First-principles data

Compound, Symmetry, System, Functional, Remark, Result
interstitial oxygen at the coincidence interface joining the (110) face of tetragonal MoSi2 to the tantalum-terminated (0001) face of TaN in the WC structure, -, "A = 0.71 nm² per solute, coincidence lattice of 4:9 surface meshes, azimuthal rotation 0.1°, TaN strained by 2.8% and 2.5%", RPBE, "the same calculation in r2SCAN missed its lab check; an idealized interface, with no sites tried inside the TaN; the conductor would break within itself first", "change in ideal work of separation per segregant atom, Rice-Wang thermodynamic model, segregant on the MoSi2 fracture surface (negative if embrittling) -0.59 eV"
bare Mo(110) surface, -, "O atom (bonded to C and Hf, and to Mo of the surface; one of 3 alike) of intact adsorbed Hf(OMe)4, 0.89 nm⁻² coverage", r²SCAN ΔSCF on r²SCAN+rVV10 geometries, "its lab check passed, but had no case like this", oxygen 1s electron binding energy below the Fermi level after calibration against a single experimental peak 531.57 eV
host O atom near the interface of a-Al2O3 on a-InGaZnO4, -, "1.4 Å into the amorphous Al2O3 from interface 2, total charge +1, reaction: among the atoms of O-H, a step that breaks In-O, In-O, In-O, Zn-O, O-Al, O-H, Al-O and Al-O and forms In-O, In-O, In-O, O-Al, O-Al and O-H", HISS + transition-state theory with a kT/h prefactor, one path at one site in one model; a more direct path may be much lower; may include a change elsewhere in the stack; not checked against measurements, "common logarithm of the forward rate coefficient in s⁻¹, with zero-point correction, at 125 °C -12.2; common logarithm of the forward rate coefficient in s⁻¹, with zero-point correction, at 400 °C -1.7"
amorphous SiO2 with 4.1 Si-CH3 per nm², -, "etch step (*O)3Si(CH3) + HF(g) + NH3(g) → (*O)2SiF(CH3) + *OH + NH3(g) (HF breaking the Si-O back bond, with NH3 as the proton's relay), at the Si that starts bonded to O at 1.62, O at 1.64, O at 1.67 and C at 1.85 Å, whose 1.62 Å bond breaks, 1.45 nm² cell", r²SCAN+rVV10, one patch of a glass that a learned potential made; one site of one small amorphous model, "ΔE_ZPE, adsorbed reactant to TS 0.01 eV; ZPE correction to ETS (referenced to the separated reactants) 0.17 eV; zero-point contribution to the pre-reaction co-adsorption energy of the two molecules 0.16 eV"
hydrogenated amorphous carbon (a-C:H) with 36% H (modelled as C96H54), -, "one HF molecule, at one cell's lowest site, centred 2.1 Å from the nearest atom of the undisturbed glass, closest contact H to C 1.95 Å, at rest", r²SCAN+rVV10, the glass is a bond-switching model, net charge of the molecule from Bader analysis -0.08 e; bond distance within the molecule 0.960 Å; maximum atomic displacement of the glass 0.04 Å; ΔE_strain of the amorphous host 0.02 eV
amorphous InGaZnO4 with a low mass density of 5.53 g cm⁻³, -, "O atom (bonded to 2 In, 1 Ga and 1 Zn at 1.84 to 2.45 Å), no defects, quench #5", r²SCAN with semicore states, such values missed their lab check; a learned potential made the glass, NQCC C_Q for ¹⁷O 3.47 MHz
gas-phase reaction Cu(dmap)2 → Cu(CH3N(CH3)CH2CHO)(dmap) + CH3, -, dmap: 1-dimethylamino-2-propoxide, a collision-limit estimate on r²SCAN-D4//PBE0-D3(BJ) with Lindemann falloff, "not checked against measurements; a species has a lower, rearranged form", "log10 of the upper-bound rate coefficient in s⁻¹ (300 °C, 100 Pa N2 buffer gas) -5.8"
Ru, P6_3/mmc, "Al_Ru–Al_Ru defect pair, separated by 3.77 Å, their lattice sites by 3.79 Å, 4 host atoms adjacent to both, 96-site supercell", RPBE on rescaled r²SCAN geometries, "the same calculation in r2SCAN missed its lab check on indium's pairs in Cu and Ag; the interaction reaches far, so further shells and periodic images may matter", Eb (positive if bound) -0.008 eV
β-SiC, -, silicon-site magnesium (Mg_Si), DD-RSH-CAM, -, E(+/0) - E_VBM 0.59 eV; E_CBM - E(+/0) 1.85 eV; E(0/-) - E_VBM 1.08 eV; E_CBM - E(0/-) 1.36 eV; E(-/2-) - E_VBM 1.42 eV; E_CBM - E(-/2-) 1.02 eV
third transition state in the aqueous cleavage of the Si-O bond of Si(OSiH3)(OH)2-OSiH3 (a cluster model of SiO2) by HF with acetic acid, -, "3 further explicit waters, etchant at 1 mol/L, its parts already together, associative path; at this point: Si-O breaks", ωB97M-V/SMD//B3LYP-D4, -, Wiberg bond order between the central Si and the leaving O 0.20; IAO net charge q(Si) of the central atom 1.95 e; leaving-oxygen IAO charge -0.87 e
"HN(CH3)2 adsorbate on IrSi(011) with Si termination, indexed with axes b < a < c", -, -, r²SCAN+rVV10//rev-vdW-DF2, the same calculation in rev-vdW-DF2 missed its lab check on binding energies, Gibbs adsorption energy within the harmonic approximation at 200 °C and 10 Pa -0.66 eV; Gibbs adsorption energy within the harmonic approximation at 300 °C and 10 Pa -0.40 eV; Gibbs adsorption energy within the harmonic approximation at 400 °C and 10 Pa -0.15 eV
Si(111):H (1 H per top Si) after H → Cl exchange at 0.9 sites/nm², -, "recoil ejection of Cl from the surface, topmost Cl, bonded to 1 surface Si atom, initial velocity along the outward normal, 1.15 nm² supercell, T = 0 K", r2SCAN, on a coarse k-mesh that may miss the band edges, computed slab band gap before the recoil 1.46 eV
dissociative electron attachment to gas-phase SiF(NH2)3 producing SiF(NH2)2⁻ and NH2, -, -, B2GP-PLYP-D3(BJ)//ωB97X-D3(BJ), not checked against measurements, thermochemical reaction threshold ΔE(0 K) 3.80 eV
Al(CH3)3/RuAl(100) (Al-terminated), -, -, optB88-vdW//rev-vdW-DF2, the same calculation in rev-vdW-DF2 missed its lab check, "adsorption energy E_ads (negative = bound) -1.47 eV; formation energy relative to Al(s), CH4(g) and H2(g) 0.35 eV"
Si27C18O45H54 supercell representing low-k OSG (SiCOH) with 2 terminal methyls per 3 Si, -, "reaction Si-CH3 + H2S → Si-SH + CH4 of one molecule with one Si-CH3 bond, reactant state with the molecule at one bond selected as typical: 1.83 Å long, 3 O and 1 C on the attacked Si, 3 H and 1 Si on the outgoing C, whose other bonds lie at 109°, 110° and 113° to it", r²SCAN+rVV10, the glass is a bond-switching model, atoms-in-molecules (AIM) charge on the Si undergoing attack 3.15 e; Bader charge on the leaving C atom -0.74 e; Bader charge q of the S from the incoming molecule 0.02 e; AIM charge on the hydrogen atom being transferred 0.00 e
amorphous Al2O3 surface bearing 7.2 OH groups per nm², -, "Mo(CO)6 adsorbed on a full inhibitor layer of (dimethylamino)trimethylsilane (bound by SiMe3(NMe2) + H* → SiC3H9* + C2H7N; 2.7 per nm²), 1.11 nm² supercell, gas pressure 10 Pa", transition-state theory on rev-vdW-DF2//r²SCAN+rVV10, not checked against measurements; one patch of a glass that a learned potential made; the slab has a lower form; with estimated vibrations, "log₁₀ of the equilibrium fractional surface coverage of the undissociated molecule at 250 °C, reactions excluded -8.2"